DFT results

* gaseous (tert-butylimido)tris(dimethylamido)tantalum (Ta(NtBu)(NMe2)3), C atom (bonded to 3 H and C; one of 3 alike), isolated molecule: RPBE ΔSCF on r2SCAN+rVV10 geometries (remark: its lab check passed, but lacked some of these elements) carbon 1s ionisation energy referred to the vacuum level and calibrated against one measured line 289.74 eV, C 1s binding energy shift relative to C bonded to 4 H in gas-phase CH4 -1.10 eV
* polar orthorhombic Hf0.5Zr0.5O2 (space group Pca2₁), single-domain (001) epitaxial film at +3% in-plane biaxial strain, single Hf16Zr16O64 SQS, 1 ∥ long axis, 3 ∥ polarization defined relative to the fluorite phase: LDA (remark: not checked against measurements) elastic modulus C11 250 GPa, elastic modulus C22 364 GPa, elastic modulus C33 334 GPa, elastic modulus C23 107 GPa, elastic modulus C13 74 GPa, elastic modulus C12 69 GPa
* 3C-SiC:Bi (F-43m, [Bi] = 1.8×10²¹ cm⁻³, 3.7% of C sites), neutral dopants on a regular lattice, r2SCAN cell of the dopant-free crystal, SOC off: LAK on r2SCAN geometries (remark: not checked against measurements) number of free electrons donated by each dopant atom 1
* amorphous InGaZnO4 (cooled at 3 K/ps), O atom (neighbours Ga at 1.86 Å (which has 4 O), In at 2.06 Å (5 O), In at 2.20 Å (5 O)), defect-free, quenched sample 2, rearranged to a lower form, 1 eV broadening, energy scale calibrated to ZnO's measured peak: r2SCAN with a full core hole (remark: such values missed their lab check; a learned potential made the glass) O K-edge absorption onset at a cross section of 0.25 Mb 531.78 eV, spectral centroid Ec of the oxygen K-edge absorption in the range 528 to 548 eV 538.45 eV, O K-edge XAS peak position (1st of 2 peaks) 533.2 eV, O K-edge XAS peak position (peak 2 of 2) 536.7 eV
* bare Ru(0001), N atom (in C2H6N; bonded to 2 C, and to 2 Ru of the surface) of reacted Sn(NMe2)4 (split into C6H18N3Sn (on Ru) and C2H6N (on Ru)), coverage 0.99 per nm²: r2SCAN+rVV10 (remark: other products may be lower) r(N-C) 1.46 Å, shortest adsorbate–surface N–Ru distance 2.11 Å, max. N-Ru bond length (adsorbate-substrate) 2.21 Å, height z (z = 0 at the top heavy atom of the adsorbate-free surface) 1.8 Å
* half-Heusler SnCuMg, DFT-r2SCAN optimised crystal structure: HSE06 + Boltzmann transport with a constant mean free path (remark: the same calculation in r2SCAN missed its lab check) ordinary low-field Hall coefficient RH at 295 K (negative for electrons) 1.91 ×10⁻¹⁰ m³/C
* the transition state of the gas-phase protolysis RhF6 + HI → RhF5I + HF, quartet path, step 2 of 2: ωB97X-D3(BJ) H–F distance (bond formed in the reaction) 0.95 Å, Mayer bond order for the hydrogen–fluorine bond established in the course of the reaction 0.89
* amorphous In-Ga-Zn oxide (In:Ga:Zn = 2:1:1), O atom (bonded to 3 In; to 4 In without the defect; 2.98 Å from the defect) at an O vacancy (charge +2; the missing O was bonded to 3 In and 1 Zn; nearest metals Zn at 2.1 Å, In at 2.2 Å, In at 2.8 Å, In at 2.9 Å and Ga at 3.1 Å): HSE06 on r2SCAN geometries (remark: such values missed their lab check; a learned potential made the glass; includes a lasting rearrangement of the glass) oxygen-17 quadrupolar coupling C_Q 5.95 MHz